adsorbate-free Ti (0001) facet
functional: PBEsol on r²SCAN+rVV10 geometries
workfunction: 4.5 eV

H2O on an unpassivated Ge(100) wafer surface, p(2×2) with buckled dimers, adsorbed without dissociation, 0.78/nm²
functional: RPA+rSE@PBEsol//r²SCAN+rVV10
remark: this method missed its lab check
adsorption energy, negative when adsorption is favourable: -0.58 eV

beta-Si3N4 in P63/m, No. 176, nitrogen interstitial, charge state -3
functional: r²SCAN
Bader charge of one N atom 0.0 Å from the defect center: -2.31 e
⟨q_Bader⟩ over 3 Si atoms at 1.7 Å from the defect centre: 3.07 e
⟨q_Bader⟩ over 2 N atoms at 2.5 Å from the defect centre: -2.31 e
Bader charge of one N atom 2.6 Å from the defect center: -2.31 e
⟨q_Bader⟩ over 6 N atoms at 2.8 Å from the defect centre: -2.32 e
⟨q_Bader⟩ over 3 Si atoms at 3.2 Å from the defect centre: 3.08 e

NiSi2 in Fm-3m, interstitial O, in the lowest form on its migration path
functional: r²SCAN
remark: not checked against measurements
trace of the relaxation volume tensor: 11.7 Å^3

amorphous InGaZnO4 (a-InGaZnO4), Ga atom (with a share of the trapped electrons; neighbours O at 1.86, 1.89 and 1.91 Å; nearest metal Ga at 2.53 Å; 1.38 Å from the defect) at an O vacancy (charge 0; the missing O was bonded to 2 Ga and 1 Zn; nearest metals Ga at 1.4 Å, Ga at 1.5 Å, Zn at 2.8 Å, In at 2.9 Å and In at 3.4 Å)
functional: HSE06 on r²SCAN geometries
remark: such values missed their lab check; a learned potential made the glass; includes a lasting rearrangement of the glass
⁷¹Ga C_Q: -17.2 MHz
η (EFG): 0.46

C adatom on Ni/Si-terminated NiSi(111) at an initial Si adatom coverage of 7.8 nm⁻², in-plane cell area 1.16 nm²
functional: rev-vdW-DF2
remark: the surface itself rearranges
d_min(C–Si), adsorbate C to surface Si: 1.88 Å

amorphous multicomponent oxide with In, Ga and Zn cations in a mole ratio of 3:1:1, In atom (bonded to 5 O; 3.61 Å from the defect) at an O vacancy holding one H (charge +1; as H on metal; the missing O was bonded to 2 In, 1 Ga and 1 Zn; nearest metals Ga at 1.9 Å, In at 2.4 Å, In at 2.5 Å, Zn at 2.6 Å and In at 3.4 Å)
functional: HSE06 on r²SCAN geometries
remark: such values missed their lab check, which had only other elements; a learned potential made the glass
quadrupole coupling constant C_Q of ¹¹⁵In: 163 MHz

(0001) face of low quartz (α-SiO2), terminated by geminal silanols at 9.7 per nm², surface O atom (bonded to H and Si, and to Al of the adsorbate; donating an H bond to O; 0.1 Å above the adsorbate-free surface's top heavy atom) beside intact adsorbed AlEt3, at a coverage of 0.70/nm²
functional: HSE06 ΔSCF on r²SCAN+rVV10 geometries
remark: its lab check passed, but had no case like this
O 1s XPS peak position on a binding-energy scale zeroed at the adsorbate-free surface's vacuum level and calibrated with one measured line: 539.00 eV
O 1s BE shift from the substrate signal: 1.02 eV

adsorbate-free Ir (111) facet, surface Ir atom (bonded to 9 Ir, and to Si of the adsorbate; 0.1 Å above the adsorbate-free surface's top heavy atom) beside reacted SiMe2Cl2 (split into C2H6ClSi (on Ir) and Cl (on Ir)), at a coverage of 0.98/nm²
functional: PBEsol ΔSCF on r²SCAN+rVV10 geometries
remark: its lab check passed, but had no case like this; other products may be lower
Ir 4f7/2 BE (vs. EF, one-point calibration to experiment): 60.47 eV
Ir 4f7/2 BE shift from the substrate signal: -0.34 eV

surface reaction CH2CHC(CCH)CHC_ads → CHCHC(CCH)CHC_ads + H_ads on single-crystal Ru(10-15)
functional: harmonic transition-state theory on r²SCAN+rVV10//rev-vdW-DF2
remark: the same calculation in rev-vdW-DF2 missed its lab check on barriers
log10(kf/s⁻¹) at 200 °C: 7.8
log10(kf/s⁻¹) at 300 °C: 8.7
log10(kf/s⁻¹) at 400 °C: 9.3
common logarithm of the rate constant of the back reaction in s⁻¹ per site, at 300 °C and unit coverages: 7.1

amorphous SnO2
functional: r²SCAN
remark: a learned potential made the glass; not checked against measurements
mean Bader charge on Sn: 2.56 e
mean Bader charge on O: -1.28 e

bare Si(001)-(2×1) surface with rebonded SB steps, reaction SiH4(g) → SiH3* + H* (dissociative adsorption) at the two atoms of the upper terrace's last dimer (bare Si and bare Si), A = 4.73 nm² per surface cell
functional: RPBE//r²SCAN+rVV10
remark: not checked against measurements; the steps were kept buckled, though a level form with spins is lower in some methods
adsorption energy before reaction (negative if bound): 0.04 eV
reaction energy from separated reactants to product: -1.65 eV

Ca2N in R-3m, No. 166, structure optimized with r2SCAN
functional: r²SCAN + Boltzmann transport with a constant mean free path
remark: not checked against measurements; without dispersion, so weakly bound layers or chains may lie too far apart
transverse ordinary magnetoresistance Δρ/ρ0 (three-axis mean, B × mean free path = 100 T·nm): 0.16 %
transverse ordinary magnetoresistance Δρ/ρ0 (three-axis mean, B × mean free path = 1000 T·nm): 13 %
ordinary (orbital) longitudinal magnetoresistance averaged over three axes at a field–mean-free-path product of 100 T nm: 0.084 %
ordinary (orbital) longitudinal magnetoresistance averaged over three axes at a field–mean-free-path product of 1000 T nm: 6.5 %

non-crystalline HfO2 with 6.7 surface OH groups per square nanometer, HfCl4 adsorbed on a full inhibitor layer of hexanethiol (bound by HexSH + OH* → C6H13S* + H2O; 4.2 per nm²), less one molecule per cell,, in-plane cell area 1.19 nm², pressure of the gas 10 Pa
functional: transition-state theory on ωB97M-V//r²SCAN+rVV10
remark: not checked against measurements; one patch of a glass that a learned potential made; with estimated vibrations
log10 θ_mol,eq (fractional, non-reactive) at 250 °C: 0.0

indium zinc oxide (amorphous, 2 In per 1 Zn), In atom (bonded to 6 O; 3.04 Å from the defect) at interstitial H (charge +1; as a hydroxyl; nearest metals Zn at 2.3 Å, In at 2.6 Å, In at 2.7 Å, In at 2.8 Å and In at 2.8 Å)
functional: r²SCAN
remark: not checked against measurements; a learned potential made the glass; without the cell's charged background, about 0.2 eV higher per unit of positive charge; with the core hole its sign may differ
In 1s binding energy shift without final-state effects, relative to the In average in the defect-free film: 0.02 eV
In 1s BE shift (initial state only, same atom, defective minus pristine): 0.10 eV

the reaction Si3H8* → SiH3SiHSiH3* + H* on Si-terminated PtSi(011) (axes b < a < c)
functional: optB88-vdW//rev-vdW-DF2
remark: not checked against measurements
surface reaction energy ΔE, each adsorbate in its own cell: -1.42 eV

YAu2 in I4/mmm, No. 139, structure optimized with r2SCAN
functional: r²SCAN + spin-orbit coupling
G/A (ballistic) across (001): 0.467 ×10¹⁵ S/m²
G/A (ballistic) across (100): 0.432 ×10¹⁵ S/m²
G/A (ballistic) across (110): 0.447 ×10¹⁵ S/m²
G/A (ballistic) across (101): 0.450 ×10¹⁵ S/m²
G/A (ballistic) across (111): 0.454 ×10¹⁵ S/m²

amorphous Ga2O3 (a-Ga2O3), Ga atom (bonded to 5 O; 2.54 Å from the defect) at interstitial H (charge -1; as a hydroxyl; nearest metals Ga at 2.0 Å, Ga at 2.5 Å, Ga at 2.5 Å, Ga at 3.1 Å and Ga at 3.7 Å)
functional: r²SCAN
remark: not checked against measurements; a learned potential made the glass; metals trap two of the electrons, and in HSE06 such forms are almost never as stable as charge +1; without the cell's charged background, about 0.2 eV higher per unit of positive charge; with the core hole its sign may differ
Ga 1s binding energy shift without final-state effects, relative to the Ga average in the defect-free film: -0.38 eV
Ga 1s BE shift (initial state only, same atom, defective minus pristine): -0.46 eV

gaseous Ge2H4, name: digermene
functional: ωB97M-V without VV10//ωB97X-D3(BJ)
remark: not checked against measurements
mean electronic polarisability at zero frequency: 12.3 Å^3

the gas-phase reaction ZrBr4 + H2S → ZrBr3(SH) + HBr
functional: r²SCAN-D4//PBE0-D3(BJ)
remark: not checked against measurements
enthalpy change of the reaction at 298 K: 64.2 kJ/mol

layered hexagonal phase of Al0.75Sc0.25N with an indium cation fraction of 2.08%, constrained to stay flat, zero pressure, one Al35Sc12InN48 SQS
functional: r²SCAN
remark: not checked against measurements
ΔE relative to wurtzite: 135.1 meV per formula unit

elementary step MoO2I2* + * → MoO2I* + I* on tetragonal MoSi2(112) with Si termination
functional: rev-vdW-DF2
remark: the barrier may be too low, as DFT didn't follow the whole path
d(Mo–I) at the transition state for the bond being cleaved: 3.39 Å
magnitude of the imaginary frequency at the transition state in the rigid-slab approximation: 30 cm-1
net Bader charge of the adsorbate at the transition state: -2.55 e
zero-point vibrational energy correction to the forward reaction barrier: -0.01 eV

tantalum-containing Σ = 3 (111)[1-10] symmetrical tilt (coherent twin) boundary in face-centred cubic Cu, solute in place of Cu, solute density per area 3.01 nm⁻²
functional: r²SCAN + Landauer transport
remark: this method missed its lab check on pure metals' clean boundaries; the solute hardly binds there; the solute's site lies off the boundary plane; may not be converged
excess specific resistance relative to the clean boundary: 0.75 fΩ m²
RA product: 0.775 fΩ m²
average probability of electron reflection: 46.4 %
ballistic Landauer conductance per unit area: 0.5984 ×10¹⁵ S/m²

tetragonal SrTiO3 in I4/mcm, vacancy of O next to a vacancy of Ti, charge -1, spin 1/2, on the O site with 4 Sr and 2 Ti at a mean 2.49 Å, about C1 symmetry, nucleus: O with 2 Ti at 1.89 to 2.05 Å and 2 Sr at 2.73 Å, 5.04 Å from the atom with the most spin
functional: HSE06
remark: this charge is never the stable one; some of the distortion may be the host's own
smallest-magnitude principal value of the ¹⁷O hyperfine tensor: -0.30 MHz
principal component of A(¹⁷O) with the second-largest magnitude: -0.32 MHz
principal component of A(¹⁷O) with the largest absolute value: -9.28 MHz
core-polarization contribution to the ¹⁷O isotropic hyperfine coupling constant: 2.55 MHz

the gas-phase reaction TiMe(NMe2)3 → Ti(NMe2)3 + Me
functional: a collision-limit estimate on CCSD(T)//PBE0-D3(BJ)
remark: not checked against measurements
upper bound on log10(k∞/s⁻¹) at 200 °C: -13.0
upper bound on log10(k∞/s⁻¹) at 300 °C: -7.6
upper bound on log10(k∞/s⁻¹) at 400 °C: -3.8

H3PO4(aq) + SiF(OH)(OSiH3)2(aq) → SiF(OH)(OSiH3)(OP(O)(OH)2)(aq) + SiH3(OH)(aq), undissociated solutes at 1 mol L⁻¹ in pure water, no explicit solvent molecules
functional: DLPNO-CCSD(T)/CBS//B3LYP-D4 plus ωB97M-V/SMD solvation
remark: checked against only a few measurements
ΔG at 25 °C: 16.3 kJ/mol

O vacancy with added F near the interface of HfO2/SiO2 on Si0.75Ge0.25(001) strained to Si, 0.1 Å inside the amorphous SiO2 layer, measured from interface 1 with the upper (001) face of Si0.75Ge0.25
functional: TASK
remark: one site in one model; a metastable level in HSE06; the same calculation in HSE06 missed its lab check
+1/0 trap level above the Si0.75Ge0.25 valence band edge: 0.50 eV

CaGe2 in P63mc, No. 186, structure optimized with r2SCAN
functional: r²SCAN + spin-orbit coupling
G/A (ballistic) across (0001): 0.0555 ×10¹⁵ S/m²
G/A (ballistic) across (10-10): 0.0692 ×10¹⁵ S/m²
G/A (ballistic) across (11-20): 0.0698 ×10¹⁵ S/m²
G/A (ballistic) across (10-11): 0.0691 ×10¹⁵ S/m²

gas-phase reaction Ga(CH3)3 + CH3OH → Ga(CH3O)(CH3)2 + CH4
functional: transition-state theory with Eckart tunneling on r²SCAN-D4//ωB97X-D3(BJ)
remark: the same calculation in ωB97M-V missed its lab check on rates
log10 k at 100 °C (high-pressure limit, k in cm³ molecule⁻¹ s⁻¹): -16.0
log10 k at 200 °C (high-pressure limit, k in cm³ molecule⁻¹ s⁻¹): -15.6
log10 k at 300 °C (high-pressure limit, k in cm³ molecule⁻¹ s⁻¹): -15.3
log10 k at 400 °C (high-pressure limit, k in cm³ molecule⁻¹ s⁻¹): -15.0

amorphous multicomponent oxide with In, Ga and Zn cations in a mole ratio of 5:1:3, In atom (neighbours O at 2.12, 2.13, 2.16, 2.18, 2.23 and 2.39 Å; nearest metal In at 3.08 Å; 4.46 Å from the defect) at an O vacancy (charge +1; the missing O was bonded to 3 In and 1 Zn; nearest metals In at 1.9 Å, In at 2.1 Å, In at 2.7 Å, Zn at 2.7 Å and In at 3.6 Å)
functional: HSE06 on r²SCAN geometries
remark: a learned potential made the glass; it may ionize in a larger cell; this form is never the stable one in HSE06
Ns↑ − Ns↓ in the atom's PAW sphere: 0.002 electrons
p component of the local spin magnetization in the PAW sphere: 0.001 electrons
d contribution to the atomic spin moment inside the PAW sphere: 0.001 electrons

sapphire (Al2O3), ruthenium substitutional on aluminum, total spin moment of 0 μB in the -1 charge state and 1 μB in the -2 charge state
functional: DD-r²SCAN
remark: one charge is never the lowest (negative U); the carrier changes its orbital on the way; such barriers missed their lab check, and real ones can be far lower
Marcus activation energy for electron capture by the defect in charge state -1: 0.03 eV

Al(CH3CH(CH2)CH3)F2 adspecies on the (110) surface of Al/Ni-terminated NiAl
functional: detailed balance with unit sticking on rev-vdW-DF2
remark: this method missed its lab check on binding energies
log10 k_des(200 °C) in s⁻¹: -1.4
log10 k_des(300 °C) in s⁻¹: 2.0
log10 k_des(400 °C) in s⁻¹: 4.3